Q: What does r2SCAN+U+rVV10 give for MnInO(AsO₄) (space group C2/c, no. 15)?
A: The computed band gap is 1.09 eV.

Task: estimate the HSE06+D3 result for Ge5Se4S (space group Cmcm).
Answer: computed band gap 0.08 eV

Task: estimate the r2SCAN+U result for CaYFeO₄ (space group P4/nmm, no. 129).
Answer: computed band gap 2.70 eV

Task: estimate the HSE06 result for BaY₂MnHPO₂F₂ (space group R3m, no. 160).
Answer: computed band gap 2.55 eV

Task: estimate the r2SCAN result for HfTa₂W₄ (space group C2/m, no. 12).
Answer: computed band gap 0.00 eV

Q: What does r2SCAN give for Li₃YMn₂Zr₂N₆ (space group P3m1, no. 156)?
A: The computed band gap is 0.63 eV.

Q: What does HSE06 give for CsTaS4 (space group P21)?
A: The computed band gap is 2.18 eV.

Q: What does r2SCAN give for Ta₄B₃ (space group Pmmn, no. 59)?
A: The computed band gap is 0.00 eV.

Task: estimate the HSE06 result for Sr5GeP2 (space group C2/c).
Answer: computed band gap 0.36 eV

Task: estimate the r2SCAN result for PtGeO₃ (space group P-1, no. 2).
Answer: computed band gap 0.00 eV

Q: What does HSE06 with spin-orbit coupling give for LiBa₄GaSb₄ (space group Pban, no. 50)?
A: The computed band gap is 0.71 eV.

Task: estimate the HSE06 result for LiO2 (space group Cccm).
Answer: computed band gap 2.46 eV

Task: estimate the r2SCAN+rVV10 result for Sc₂Te₂S (space group P-1, no. 2).
Answer: computed band gap 0.23 eV

Task: estimate the r2SCANh result for AgMnFeO₄ (space group P2/c, no. 13).
Answer: computed band gap 1.86 eV

Q: What does r2SCAN give for ZrB₃ (space group P-6m2, no. 187)?
A: The computed band gap is 0.00 eV.

Q: What does HSE06 give for K₈SrCdW₄ReO₂₀(AsO₄) (space group P1, no. 1)?
A: The computed band gap is 4.22 eV.

Task: estimate the HSE06 result for Na₃VO₄·3H₂O (space group R3, no. 146).
Answer: computed band gap 5.71 eV

Task: estimate the DD-RSH-CAM with spin-orbit coupling result for needle-like SrHfSe₃ (space group Pnma, no. 62).
Answer: computed band gap 1.10 eV

Q: What does r2SCAN+rVV10 give for Zn2Nb2Se5 (space group P-3m1)?
A: The computed band gap is 0.00 eV.

Q: What does HSE06 with spin-orbit coupling give for TlAgSe (space group Pnma)?
A: The computed band gap is 1.00 eV.

Task: estimate the HSE06 result for MgSc2O4 (space group Cmc21).
Answer: computed band gap 4.56 eV

Q: What does HSE06 give for GeVO4 (space group Cmmm)?
A: The computed band gap is 2.96 eV.

Q: What does r2SCAN+rVV10 give for CsSb (space group P2₁2₁2₁, no. 19)?
A: The computed band gap is 0.81 eV.
Experimentally, it has a band gap of 0.8 eV.

Task: estimate the HSE06 result for MnGaO3 (space group Pnma).
Answer: computed band gap 2.82 eV

Q: What does r2SCAN+rVV10 give for Ca₃As₂ (space group Fddd, no. 70) (non-spin-polarized)?
A: The computed band gap is 0.46 eV.

Q: What does HSE06 give for NaRu(OH)6 (space group R-3)?
A: The computed band gap is 2.50 eV.

Q: What does HSE06 give for Na₄Sn₂OsVO₁₂ (space group P-1, no. 2)?
A: The computed band gap is 1.08 eV.

Q: What does DD-RSH-CAM with spin-orbit coupling give for Ga2SbP (space group I-42d)?
A: The computed band gap is 1.52 eV.

Task: estimate the r2SCAN+rVV10 result for SbSe2 (space group C2/m).
Answer: computed band gap 0.96 eV

Task: estimate the HSE06 result for MnGeO4 (space group I41md).
Answer: computed band gap 2.51 eV

Q: What does PBEsol give for Ba₄TiTa₃O₁₂ (space group P4/mmm, no. 123)?
A: The computed band gap is 0.00 eV.

Q: What does GW (G₀W₀@HSE06) give for K₂AgMg₄Ga₄NOF₂₄ (space group Pm, no. 6) (start: HSE06)?
A: The computed band gap is 6.45 eV.